DFT results

compound	symmetry	system	theory	formation energy E_f [eV]
Ta3TiVC5	R3m	neutral Ta vacancy (site 2 of 3), 40-atom cell, from the pure elements	DFT-PBEsol	6.1